Calculated properties

PET-OMAD-S (machine-learned potential) gives KAlSeS (P-1) (P-1 ordering, 71% unlike pairs) a mean atomic volume of 27.7 Å³/atom.